Computed values

We ran r2SCAN on zinc blende cadmium monosulfide (space group F-43m) and found that its magnetic moment is 0.0 Bohr magnetons per atom. We ran r2SCAN on Ba2YAgO4 (space group P4/mmm) and found that its magnetic moment is 0.0 Bohr magnetons per atom. When Mn2Fe3Pb (space group I4_1/amd) is calculated with r2SCAN, the magnetic moment is 2.6 Bohr magnetons per atom. We ran PBEsol on Hg2GeSiAs4 (space group I-4) and found that its magnetic moment is 0.0 Bohr magnetons per atom. When SrAl4O7 (strontium dialuminate) (space group Pnma) is calculated with r2SCAN, the magnetic moment is 0.0 Bohr magnetons per atom. When Mg3Ni3MnO8 (space group R-3m) is calculated with r²SCAN+U, the magnetic moment is 0.2 Bohr magnetons per atom. When Y3C5 (space group P4/mmm) is calculated with r2SCAN, the magnetic moment is 0.0 Bohr magnetons per atom. We ran r2SCAN on Cu2PS4 (space group I-42m) and found that its magnetic moment is 0.1 Bohr magnetons per atom.